DFT results

With PBE+D3(BJ), we obtain for a two-dimensional (2D) nanosheet of HfSSe (P3m1) (3-layer stack) a cleavage energy of 0.44 J/m².
Calculations on a two-dimensional (2D) nanosheet of GaNbS2Se2 (Pm) (thickness 1 layer) with PBE+D3(BJ) yield a cleavage energy of 0.41 J/m².